Simulation summary

Task: estimate the PBEsol+DMFT result for TiSeS (Imma) (SL with (m, n) = (1, 1)).
Answer: largest lasting moment of a d shell in the paramagnet 0.000 μB and largest instantaneous moment of a d shell 1.450 μB

Task: estimate the PBEsol+DMFT result for Zr<sub>2</sub>NbVC<sub>2</sub>N<sub>2</sub> (Pmm2) (SL with (m, n) = (1, 1)).
Answer: largest lasting moment of a d shell in the paramagnet 0.207 μB, largest instantaneous moment of a d shell 1.777 μB and mass enhancement of the quasiparticles 1.161

Q: What does PBEsol+DMFT give for Ba<sub>2</sub>Mg<sub>4</sub>CoPt (C2/m) (SL with (m, n) = (2, 2))?
A: The largest lasting moment of a d shell in the paramagnet is 0.474 μB, the largest instantaneous moment of a d shell is 1.297 μB and the mass enhancement of the quasiparticles is 1.374.

Task: estimate the PBEsol+DMFT result for Mo2SiGe3 (Amm2).
Answer: largest lasting moment of a d shell in the paramagnet 0.056 μB, largest instantaneous moment of a d shell 1.700 μB and mass enhancement of the quasiparticles 1.064

Q: What does PBEsol+DMFT give for VGeO2 (R-3m)?
A: The largest lasting moment of a d shell in the paramagnet is 1.854 μB, the largest instantaneous moment of a d shell is 2.137 μB and the mass enhancement of the quasiparticles is 7.705.

Task: estimate the PBEsol+DMFT result for LaFeGe<sub>3</sub> (I4mm).
Answer: largest lasting moment of a d shell in the paramagnet 0.248 μB, largest instantaneous moment of a d shell 1.708 μB and mass enhancement of the quasiparticles 1.257

Q: What does PBEsol+DMFT give for MnCo<sub>3</sub>Ga<sub>4</sub> (P4/mmm)?
A: The largest lasting moment of a d shell in the paramagnet is 2.394 μB and the largest instantaneous moment of a d shell is 2.869 μB.

Q: What does PBEsol+DMFT give for La2MnRh2 (Immm)?
A: The largest lasting moment of a d shell in the paramagnet is 3.851 μB and the largest instantaneous moment of a d shell is 3.956 μB.

Task: estimate the PBEsol+DMFT result for Fe<sub>2</sub>CoAl<sub>4</sub> (I4/mmm).
Answer: largest lasting moment of a d shell in the paramagnet 0.287 μB, largest instantaneous moment of a d shell 1.648 μB and mass enhancement of the quasiparticles 1.406

Task: estimate the PBEsol+DMFT result for ZnPd3 (P63/mmc).
Answer: largest lasting moment of a d shell in the paramagnet 0.034 μB, largest instantaneous moment of a d shell 0.557 μB and mass enhancement of the quasiparticles 1.060

Task: estimate the PBEsol+DMFT result for CrMoAs<sub>4</sub> (P-3m1) (SL with (m, n) = (2, 2)).
Answer: largest lasting moment of a d shell in the paramagnet 0.332 μB, largest instantaneous moment of a d shell 2.064 μB and mass enhancement of the quasiparticles 1.263

Task: estimate the PBEsol+DMFT result for Mo<sub>2</sub>Pd<sub>3</sub>Au<sub>3</sub> (Pmmm) (SL with (m, n) = (1, 1)).
Answer: largest lasting moment of a d shell in the paramagnet 0.879 μB, largest instantaneous moment of a d shell 2.081 μB and mass enhancement of the quasiparticles 1.502